Compound, System, Method, Remark, Result
"(001) surface of monoclinic HfO2, hydroxylated with 7.6 bridging OH per nm²", "reaction O-Zr(C5H5)(NMe2)2* + H2O → O-Zr(C5H5)(NMe2)(OH)* + HNMe2 (co-reactant's ligand exchange; following O-H* + ZrCp(NMe2)3 → O-Zr(C5H5)(NMe2)2* + HNMe2; the grafted Zr is bonded to two O and one OH of the surface), lateral cell size 1.06 nm²", r2SCAN+rVV10, "this method missed its lab check on barriers; a higher saddle may lie on the way; the barrier may be largely the molecule's release from another site; the path ends above the lowest product, and the step's own rise may be far lower", effective barrier with desorption included (largest climb from any state to a later one along the reaction path) 0.86 eV
LaF3(0001) surface, "ligand transfer F* + SiBr(CH3)3 → Br* + SiF(CH3)3, which hands Br to a top La atom (originally bonded to 9 F), A = 1.33 nm² per surface cell", ωB97M-V//r2SCAN+rVV10, r2SCAN+rVV10 missed its lab check on barriers; a more strongly bound state lies off this path; includes a rearrangement after desorption, "overall activation energy with desorption included, taken as the largest climb from any state to a later one 0.70 eV"
InF3(01-12) surface, "ligand transfer F* + B(CH3)3 → CH3* + BF(CH3)2, which hands CH3 to a top In atom (originally bonded to 6 F), A = 1.17 nm² per surface cell", ωB97M-V//r2SCAN+rVV10, r2SCAN+rVV10 missed its lab check on barriers; a more strongly bound state lies off this path, "overall activation energy with desorption included, taken as the largest climb from any state to a later one 0.74 eV"
H out-diffusion at the Pd(111) surface, "9 H* per cell, areal density 15.1 nm⁻², weakest-binding H emerging from its minimum-energy site ≤ 2.15 Å deep to its minimum-energy surface site, other H* staying adsorbed", RPBE on rescaled rev-vdW-DF2 geometries, not checked against measurements, overall energy barrier without zero-point correction 0.07 eV
penetration of atomic carbon into the aluminum-terminated (100) surface of NiAl, "θ_C = 1.5 atoms/nm², lowest surface minimum → lowest subsurface minimum ≤ 2.15 Å deep", RPBE on rescaled rev-vdW-DF2 geometries, not checked against measurements; the saddle leads to a state with a displaced host atom, overall energy barrier without zero-point correction 2.14 eV
N penetration into W(110), "adsorbed nitrogen at 10.5 atoms per nm² (6 per cell), only the most loosely bound atom leaving the adlayer, from its most favorable surface site to its most favorable site at most 2.15 Å below the surface", r2SCAN+rVV10 on rescaled rev-vdW-DF2 geometries, not checked against measurements; the saddle leads to a state with another adatom moved, overall energy barrier without zero-point correction 1.95 eV
H out-diffusion at the Mo(100) surface, "12 H* per cell, areal density 15.1 nm⁻², weakest-binding H emerging from its minimum-energy site ≤ 2.15 Å deep to its minimum-energy surface site, other H* staying adsorbed", BEEF-vdW on rescaled rev-vdW-DF2 geometries, not checked against measurements, overall energy barrier without zero-point correction 0.16 eV
"SrTiO3(001) (tetragonal phase, TiO2 termination, no adsorbates)", "etch step *OH + *OH → *O + H2O(g) (H2O forming from OH and a neighbouring OH; once the site has reacted with 2 HF), A = 1.21 nm² per surface cell", RPBE//r2SCAN+rVV10, not checked against measurements; a higher saddle may lie on the way; the initial surface may have a lower form, "overall activation energy with desorption included, taken as the largest climb from any state to a later one 0.76 eV"
HfF4(100) surface, "ligand transfer F* + CCl4 → Cl* + CFCl3, which hands Cl to a top Hf atom (originally bonded to 6 F), A = 1.52 nm² per surface cell", RPBE//r2SCAN+rVV10, r2SCAN+rVV10 missed its lab check on barriers; a more strongly bound state lies off this path, "overall activation energy with desorption included, taken as the largest climb from any state to a later one 1.28 eV"
"(-111) surface of monoclinic ZrO2, hydroxylated with 4.5 bridging OH per nm²", "reaction O-H* + O-Zr(NEt2)3* → (O)2Zr(NEt2)2* + HNEt2 (later ligand exchange; following O-H* + Zr(NEt2)4 → O-Zr(NEt2)3* + HNEt2; the grafted Zr is bonded to two O of the surface), lateral cell size 1.33 nm²", RPBE//r2SCAN+rVV10, "r2SCAN+rVV10 missed its lab check on barriers; other bonds change too; the path ends above the lowest product, and the step's own rise may be far lower", effective barrier with desorption included (largest climb from any state to a later one along the reaction path) 0.67 eV
Nb(110) at a terrace loading of 3.3 F/nm², "etch step *NbF + *F → NbF2(g) (the Nb is an adatom, and takes F from the terrace), A = 1.23 nm² per surface cell", r2SCAN+rVV10, not checked against measurements; a higher saddle may lie on the way; the open-shell product is less sure, "overall activation energy with desorption included, taken as the largest climb from any state to a later one 4.55 eV"
LiF(100) surface, "ligand transfer F* + SiCl(CH3)3 → Cl* + SiF(CH3)3, which hands Cl to a top Li atom (originally bonded to 5 F), A = 1.18 nm² per surface cell", rev-vdW-DF2//r2SCAN+rVV10, r2SCAN+rVV10 missed its lab check on barriers; the product has a lower form, "overall activation energy with desorption included, taken as the largest climb from any state to a later one 1.74 eV"
β-Si3N4(0001) with 6.0 NH2 and 6.0 NH per nm², "reaction N-H* + Sb(NMe2)3 → N-Sb(NMe2)2* + HNMe2 (first ligand exchange), 1.50 nm² cell", rev-vdW-DF2//r2SCAN+rVV10, r2SCAN+rVV10 missed its lab check on barriers; includes a rearrangement after desorption, "overall reaction barrier, maximum energy rise from any state to a subsequent state, including product desorption 0.79 eV"
(111) surface of germanium with one H atop every top-layer Ge atom, "etch step (*Ge)SiCl3 + Cl(g) → *Ge• + SiCl4(g) (Cl• breaking the last Si-Ge back bond, from the Si side), A = 1.25 nm² per surface cell", RPBE//r2SCAN+rVV10, r2SCAN+rVV10 missed its lab check on barriers; its electronic state is in doubt; no saddle was found; semilocal DFT tends to lower or remove radicals' barriers, "overall activation energy with desorption included, taken as the largest climb from any state to a later one 0.00 eV"
O out-diffusion at the Ru(10-11) surface, "O coverage 10.6 nm⁻² (7 per cell), least strongly bound atom, lowest-energy site at depth 2.15–4.3 Å → lowest-energy subsurface site at depth ≤ 2.15 Å, others stay on the surface", rev-vdW-DF2, not checked against measurements, overall energy barrier without zero-point correction 1.45 eV; zero-point energy (ZPE) contribution to the activation barrier -0.03 eV; attempt frequency ν0 (T = 300 °C) 8.7e+12 s⁻¹
β-ZrF4(100), "ligand transfer F* + HBr → Br* + HF, which hands Br to a top Zr atom (originally bonded to 6 F), 1.54 nm² cell", HSE06-D3(BJ)//r2SCAN+rVV10, r2SCAN+rVV10 missed its lab check on barriers; a barrierless path may exist; a more strongly bound state lies off this path, "overall activation energy with desorption included, taken as the largest climb from any state to a later one 0.70 eV"
ScF3(100) at its fivefold site, "ligand transfer F* + HBr → Br* + HF, which hands Br to a top Sc atom (originally bonded to 5 F), 1.62 nm² cell", rev-vdW-DF2//r2SCAN+rVV10, r2SCAN+rVV10 missed its lab check on barriers; a higher saddle may lie on the way; a lower path may exist; a more strongly bound state lies off this path; the saddle covers only a later part of the step; the saddle may be that of another motion, "overall activation energy with desorption included, taken as the largest climb from any state to a later one 0.88 eV"
hydroxylated β-Ga2O3(010) with 5.8 terminal and 5.8 bridging OH/nm², "reaction O-H* + In(NMe2)3 → O-In(NMe2)2* + HNMe2 (first ligand exchange), lateral cell area of 1.37 nm²", rev-vdW-DF2//r2SCAN+rVV10, "r2SCAN+rVV10 missed its lab check on barriers; a barrierless path may exist; a more strongly bound state lies off this path; the path ends above the lowest product, and the step's own rise may be far lower", "overall reaction barrier, maximum energy rise from any state to a subsequent state, including product desorption 0.40 eV"
out-diffusion of B at the tetragonal MoSi2(110) surface terminated by both Mo and Si, "θ_B = 1.9 nm⁻², IS: lowest subsurface minimum at depth ≤ 2.15 Å, FS: lowest on-surface minimum", r2SCAN+rVV10 on rescaled rev-vdW-DF2 geometries, "not checked against measurements; metastable, as a structure with a displaced host atom lies lower; the highest saddle may be that of a move along the surface; the saddle leads to a state with a displaced host atom", overall energy barrier without zero-point correction 0.20 eV
a-Ta2O5 (4.7 OH/nm²), "etch step *Ta + *OH + HF(g) + NH3(g) → *Ta-F + H2O(g) + NH3(g) (HF turning OH into H2O, with NH3 as the proton's relay), at a site with one Ta that starts bonded to O at 1.88, O at 1.89, O at 1.90, O at 1.91 and O at 2.05 Å, 1.27 nm² cell", rev-vdW-DF2//r2SCAN+rVV10, "not checked against measurements; a better way to the gas may need less; a higher saddle may lie on the way; one patch of a glass that a learned potential made; the saddle covers only a later part of the step; the surface is metastable, as it has a lower form", "effective barrier (largest energy rise from an earlier to a later state along the pathway, including desorption) 1.48 eV"
"H-passivated Si(100)-(2×1), each dimer atom bonded to one H", "reaction Si-H* + Co(iPr-amd)2 → Si-Co(iPr-amd)* + HiPr-amd (ligand exchange on a hydrogen-ended surface; iPr-amd = N,N'-diisopropylacetamidinato), lateral cell area of 1.18 nm²", r2SCAN+rVV10, not checked against measurements, "overall reaction barrier, maximum energy rise from any state to a subsequent state, including product desorption 1.57 eV"
α-cristobalite SiO2(101) surface with 4.9 single silanol groups/nm², "reaction O-H* + InMe2(dmp) → O-InMe(dmp)* + CH4 (first ligand exchange; dmp = 3-dimethylaminopropyl), lateral cell size 1.63 nm²", HSE06-D3(BJ)//r2SCAN+rVV10, r2SCAN+rVV10 missed its lab check on barriers; includes a rearrangement after desorption, effective barrier with desorption included (largest climb from any state to a later one along the reaction path) 0.74 eV
penetration of atomic nitrogen into the silicon-terminated (111) surface of NiSi2, "5.9 at./nm² of adsorbed N (3 per simulation cell), weakest-bound atom migrating from the shallower (≤ 2.58 Å) to the deeper (2.58–5.16 Å) subsurface region, most stable site in each, others as surface spectators", r2SCAN+rVV10 on rescaled rev-vdW-DF2 geometries, "not checked against measurements; the layer reconstructs the surface, and other reconstructions may be lower; a whole plane shifted sideways, so it may depend on the slab's size", overall energy barrier without zero-point correction 1.86 eV
fluorinated α-phase Al2O3(0001) with 10.2 F per square nanometre, "ligand transfer F* + Al(CH3)3 → CH3* + AlF(CH3)2, which hands CH3 to a top Al atom (originally bonded to 2 O and 2 F), A = 1.37 nm² per surface cell", ωB97M-V//r2SCAN+rVV10, r2SCAN+rVV10 missed its lab check on barriers; a higher saddle may lie on the way; a more strongly bound state lies off this path; the saddle may be that of another motion; the starting site has a lower form, "overall activation energy with desorption included, taken as the largest climb from any state to a later one 1.16 eV"
inward migration of O at Si-terminated C49-TiSi2(021), "axes a < c < b, the most weakly bound atom of an adsorbed layer of 9.8 O atoms/nm² (8 per cell), with the others left on the surface, from its most stable site up to 2.37 Å deep to that 2.37 to 4.73 Å deep", BEEF-vdW on rescaled rev-vdW-DF2 geometries, "not checked against measurements; the real surface would probably be partly covered by its own adatoms; the layer reconstructs the surface, and other reconstructions may be lower; a whole plane shifted sideways, so it may depend on the slab's size; metastable, as a structure with another adatom moved lies over 1 eV lower", overall energy barrier without zero-point correction 1.76 eV
inward F diffusion at Al-terminated θ-CuAl2(001), "adsorbed fluorine at 9.6 atoms per nm² (7 per cell), only the most loosely bound atom leaving the adlayer, from its most favorable surface site to its most favorable site at most 2.15 Å below the surface", rev-vdW-DF2, "not checked against measurements; the layer reconstructs the surface, and other reconstructions may be lower; a whole plane shifted sideways, so it may depend on the slab's size; the saddle leads to a state with a displaced host atom", overall energy barrier without zero-point correction 1.40 eV; zero-point energy (ZPE) contribution to the activation barrier -0.02 eV
YF3(010), "ligand transfer F* + BCl3 → Cl* + BFCl2, which hands Cl to a top Y atom (originally bonded to 8 F), 1.66 nm² cell", HSE06-D3(BJ)//r2SCAN+rVV10, r2SCAN+rVV10 missed its lab check on barriers; a lower path may exist; a more strongly bound state lies off this path; the saddle may be that of another motion, "overall activation energy with desorption included, taken as the largest climb from any state to a later one 0.44 eV"
inward hopping of B atoms at the stepped (211) facet of Rh, "1.4 B atoms/nm², from the lowest-energy site within 2.15 Å below the surface to the lowest-energy site at a depth of 2.15–4.3 Å", RPBE on rescaled rev-vdW-DF2 geometries, not checked against measurements, overall energy barrier without zero-point correction 2.14 eV
Re(0001) at a terrace loading of 1.0 O/nm², "etch step *Re + *O → ReO(g) (the Re is an adatom, and takes O from the terrace), A = 1.05 nm² per surface cell", RPBE//r2SCAN+rVV10, not checked against measurements; the open-shell product is less sure, "overall activation energy with desorption included, taken as the largest climb from any state to a later one 6.03 eV"
"wurtzite ZnO(10-10) with a hydroxylated surface: terminal OH 3.0 nm⁻², bridging OH 3.0 nm⁻², H2O 3.0 nm⁻²", "reaction O-H* + SiCl4 → O-SiCl3* + HCl (first ligand exchange), lateral cell area of 1.34 nm²", rev-vdW-DF2//r2SCAN+rVV10, "r2SCAN+rVV10 missed its lab check on barriers; a barrierless path may exist; a higher saddle may lie on the way; a lower path may exist; a surface atom is also pulled from its site; the path ends above the lowest product, and the step's own rise may be far lower; the saddle covers only part of the step", "overall reaction barrier, maximum energy rise from any state to a subsequent state, including product desorption 1.83 eV"
O out-diffusion at the Ir(111) surface, "O coverage 15.5 nm⁻² (9 per cell), least strongly bound atom, lowest-energy site at depth 2.15–4.3 Å → lowest-energy subsurface site at depth ≤ 2.15 Å, others stay on the surface", RPBE on rescaled rev-vdW-DF2 geometries, not checked against measurements; a lower route may have been missed; the saddle leads to a state with a displaced host atom, overall energy barrier without zero-point correction 2.12 eV
TiN(111) terminated by a full NH layer at the next N lattice sites, "reaction N-H* + SiH2(NEt2)2 → N-SiH2(NEt2)* + HNEt2 (first ligand exchange), lateral cell area of 0.93 nm²", rev-vdW-DF2//r2SCAN+rVV10, "r2SCAN+rVV10 missed its lab check on barriers; a higher saddle may lie on the way; the path ends above the lowest product, and the step's own rise may be far lower", "overall reaction barrier, maximum energy rise from any state to a subsequent state, including product desorption 1.19 eV"